Simulation summary

rhombohedral Ni2Co2Fe (space group R-3m) | SevenNet-l3i5 (machine-learned potential) | ΔE_f: -0.02 eV/atom